Computed values

Calculations on a Bi-on-Sr substitution (Bi_Sr) (8-fold site) in Sr2GeO4 (strontium orthogermanate) in No. 14 (1 in 8) with HSE06 hybrid DFT yield a ΔE_sub of 6.3 eV.

With r2SCAN+rVV10, we obtain for Hf substituting for Zr in ZrPdNiSn in F-43m (1 in 8) a ΔE_sub of 0.1 eV.

Calculations on a Bi-on-Sb substitution (Bi_Sb) (next to 2 Nb and 8 Ti) in Ti8Nb2CrSb5 in No. 5 (1 in 10) with r2SCAN meta-GGA yield a ΔE_sub of 1.1 eV.

Calculations on a Pd-on-Ta substitution (Pd_Ta) (site 1 of 2) in 6R-tantalum disulfide in No. 160 (1 in 8) with r2SCAN+SOC (remark: doubtful: it includes the strain energy of another functional's geometry) yield a ΔE_sub of 3.1 eV.

With PET-OMAD-S (machine-learned potential), we obtain for a Zn-on-Ag substitution (Zn_Ag) in Ag3AsO4 (silver arsenate) in No. 218 (1 in 12) a ΔE_sub of -1.8 eV.

Calculations on Ag substituting for Ta in TaCr2 in Fd-3m (1 in 8) with r2SCAN+SOC yield a ΔE_sub of 2.2 eV.

With DFT (PBEsol), we obtain for a Zr-on-Hf substitution (Zr_Hf) in HfTaC2 in No. 166 (1 in 7) a ΔE_sub of 0.1 eV.

With AM05, we obtain for a Sc-on-Ti substitution (Sc_Ti) in Ti3AlC in No. 221 (1 in 24) (remark: doubtful: it includes the strain energy of another functional's geometry) a ΔE_sub of 0.3 eV.

With r2SCAN meta-GGA, we obtain for a Pb-on-In substitution (Pb_In) in Ni3InSn2 in No. 191 (1 in 6) a ΔE_sub of 0.8 eV.

Calculations on a N-on-O substitution (N_O) (2-fold site) in SrAl2Ge2O8 in No. 147 (1 in 24) with r2SCAN meta-GGA yield a ΔE_sub of 5.5 eV.

With HSE06 hybrid DFT, we obtain for a Zn-on-Ga substitution (Zn_Ga) (site 2 of 2) in InGaAl2Sb4 in No. 38 (1 in 4) a ΔE_sub of 0.7 eV.

With r2SCAN meta-GGA, we obtain for Mo substituting for Si in Ba3SiO5 in I4/mcm (1 in 4) a ΔE_sub of 5.4 eV.

With MACE-MPA-0 (machine-learned potential), we obtain for Li substituting for Ag (5-fold site) in La2Ag3InAl4 in P-4m2 (1 in 12) a ΔE_sub of 0.7 eV.

With DFT (PBEsol), we obtain for a Bi-on-Pd substitution (Bi_Pd) (site 3 of 3) in vysotskite (palladium sulfide) (1 in 16) a ΔE_sub of 0.8 eV.

With AM05, we obtain for a Cd-on-Li substitution (Cd_Li) in B3 lithium chloride (1 in 27) (remark: doubtful: it includes the strain energy of another functional's geometry) a ΔE_sub of 3.6 eV.

Calculations on a Sc-on-W substitution (Sc_W) in WAs2 (tungsten diarsenide) in No. 12 (1 in 12) with r2SCAN meta-GGA yield a ΔE_sub of -2.4 eV.